At the rVV10 level, trigonal SnW3S7Te in P3m1, trigonal shows a formation energy of -0.52 eV/atom.
At the HSE06+D3 level, monoclinic C2H5O3Re in P2_1/c, monoclinic (at 6 GPa) shows a calculated smallest direct gap of 4.694 eV.
According to PBEsol+D3(BJ), PbZn3S2Se2 in Cmm2 (remark: doubtful: it relaxed to a cell whose proportions differ from the given one's by over 8%) has a volume of 22.1 Å³/atom.
According to r²SCAN, La8As2Te4SeS in C2/m has a volume of 31.2 Å³/atom.